Calculated properties

According to MACE-MPA-0 (machine-learned potential), the (11-20) facet of Y2C [P-3m1] (7.1 Å thick layer) has a specific surface energy of 1.05 J m⁻².
According to r²SCAN+D3(BJ), the neutral C vacancy (5-fold site) in ordered Cs0.5Na0.5C [Pbcm] (32-atom supercell) (remark: doubtful: a label or description may not fit the structure that was computed) has a net μ_spin per cell of 2 μB.
At the HSE06 level, the (11-20) facet of SrMg2As2 [P-3m1] (4.4 Å thick layer) shows a theoretical min. direct gap of 2.023 eV.
According to r2SCAN, the (100) facet of ordered K0.2Na0.8I [Immm] (9.2 Å thick layer) has an ionization potential of 5.82 eV.
According to PBEsol+DMFT, a Ni substitutional on Mn (site 1 of 2) in RuMn3S6 [R-3] (1 out of 9) (remark: not the ground state) has a maximum long-time d-shell magnetic moment in the paramagnetic phase of 3.726 μB and a max. instantaneous d moment of 3.888 μB.
In the lab, SnO2 (P42/mnm) shows a band gap of 3.7 eV (n-type). According to PBEsol, pyrite-type SnO2 has a theoretical widest DOS gap near the Fermi level EF of 0.846 eV and a theoretical HOMO-LUMO energy gap ΔEHL of 0.846 eV.
At the PBEsol level, Mn substituting for Nb in Nb3In [Pm-3n] (1 in 24) shows a near-Fermi-level density of states (DOS, window half-width ≈ 0.4 eV) of 1.210 states/eV per atom, a spin polarization P close to the Fermi level of -5.88 %, a net μ_spin per cell of 3.279 μB and a maximum site-projected spin moment of 2.971 μB.
At the HSE12s level, the (11-20) facet of Fe5Si [P-3m1] (7.9 Å thick layer) shows a net magnetization of 2.41 μB/atom.